Computed values

(1-20) triclinic BiCd<sub>6</sub>Mg<sub>6</sub>P<sub>23</sub>Sn<sub>12</sub> surface [No. 1] / DFT (r2SCAN) / surface energy per unit area: 0.72 J/m²
ZrSiO [Cmcm], (021) surface / DFT (r2SCAN) / surface energy per unit area: 0.68 J/m²
Sc2SbS [Pnma], (110) surface / DFT (r2SCAN) / surface energy per unit area: 0.96 J/m²
NiZnGe [P63/mmc], (0001) surface, no spin / DFT (r2SCAN) (remark: perhaps lowered by a distortion) / surface energy per unit area: 0.32 J/m²
(0001) trigonal BiInS<sub>3</sub> surface [No. 150] / r²SCAN+rVV10 / surface energy per unit area: 0.11 J/m²
Nb2Ga2GeSi [Amm2], (110) surface / DFT (r2SCAN) / surface energy per unit area: 1.62 J/m²
(01-15) rhombohedral CsTe<sub>4</sub>Y<sub>3</sub> surface [No. 166] / DFT-PBEsol / surface energy per unit area: 0.44 J/m²
(211) orthorhombic CdO<sub>2</sub>Rb<sub>2</sub> surface [No. 60] / r²SCAN+rVV10 / surface energy per unit area: 0.50 J/m²
(110) cubic K<sub>3</sub>O<sub>3</sub>Sb surface [No. 198] / r²SCAN+rVV10 / surface energy per unit area: 0.43 J/m²
(-111) triclinic Cl<sub>10</sub>Cr<sub>2</sub>F<sub>2</sub>KTl<sub>3</sub>V<sub>2</sub> surface [No. 1] / DFT (r2SCAN) (remark: may be polar) / surface energy per unit area: 0.41 J/m²
(100) cubic MgS<sub>8</sub>Ti<sub>4</sub> surface [No. 216] / DFT (r2SCAN) / surface energy per unit area: 0.31 J/m²
YMgInS4 [P4122], (110) surface / r²SCAN+rVV10 (remark: may be polar) / surface energy per unit area: 0.88 J/m²
(121) tetragonal Ag<sub>8</sub>Li<sub>2</sub>Mg<sub>5</sub>Pb<sub>5</sub>S<sub>20</sub> surface [No. 82] / r²SCAN+rVV10 / surface energy per unit area: 0.60 J/m²
(001) CrB-type AlHf surface [No. 63] / DFT (r2SCAN) / surface energy per unit area: 1.92 J/m²
(101) defect chalcopyrite Al<sub>2</sub>Te<sub>4</sub>Zn surface / r²SCAN+rVV10 (remark: may be polar) / surface energy per unit area: 0.52 J/m²
monoclinic Pr<sub>3</sub>IrTe<sub>4</sub>(021) surface [Cc] / r²SCAN+rVV10 (remark: may be polar) / surface energy per unit area: 0.79 J/m²
(001) monoclinic AlCe<sub>2</sub>LiO<sub>16</sub>V<sub>4</sub> surface [No. 12] / DFT (r2SCAN) / surface energy per unit area: 0.30 J/m²
Zr4Mn3Fe3Si2 [P-6m2], (11-22) surface / DFT (r2SCAN) / surface energy per unit area: 2.03 J/m²
PdPbSn [Cmce], (201) surface / DFT (r2SCAN) / surface energy per unit area: 0.55 J/m²
(112) tetragonal BPSi<sub>2</sub> surface [No. 122] / DFT (r2SCAN) / surface energy per unit area: 1.66 J/m²
(001) tetragonal La<sub>2</sub>O<sub>2</sub>Rb surface [No. 139] / r²SCAN+rVV10 / surface energy per unit area: 0.20 J/m²
(111) monoclinic Ba<sub>2</sub>Pt<sub>8</sub>Rb surface [No. 8] / DFT (r2SCAN) / surface energy per unit area: 1.03 J/m²
(100) cubic BaMgO<sub>6</sub>SrW surface [No. 216] / DFT (r2SCAN) / surface energy per unit area: 1.27 J/m²
(310) orthorhombic Ga<sub>2</sub>N<sub>3</sub>Tl surface [No. 36] / DFT (r2SCAN) / surface energy per unit area: 1.47 J/m²
(01-12) rhombohedral CdHgO<sub>2</sub> surface [No. 166] / DFT (r2SCAN) / surface energy per unit area: 0.42 J/m²
(021) orthorhombic BCr<sub>2</sub>O<sub>6</sub>V surface [No. 62] / DFT (r2SCAN) / surface energy per unit area: 1.81 J/m²
(10-11) rhombohedral CaHf<sub>3</sub>O<sub>7</sub> surface [No. 166] / DFT (r2SCAN) / surface energy per unit area: 0.80 J/m²
KLuTe2 [R-3m], (10-17) surface / DFT (r2SCAN) / surface energy per unit area: 0.36 J/m²
(0001) trigonal In<sub>3</sub>Pt<sub>2</sub> surface [No. 164] / DFT (r2SCAN) / surface energy per unit area: 0.94 J/m²
(101) tetragonal Pt<sub>7</sub>Ta surface [No. 123] / DFT (r2SCAN) / surface energy per unit area: 2.12 J/m²
(11-20) trigonal B<sub>8</sub>Ba<sub>24</sub>IrO<sub>24</sub>P<sub>7</sub> surface [No. 156] / DFT (r2SCAN) (remark: perhaps lowered by a distortion) / surface energy per unit area: 1.00 J/m²
(11-3) double perovskite La<sub>2</sub>LiO<sub>6</sub>Sb surface / DFT (r2SCAN) / surface energy per unit area: 1.13 J/m²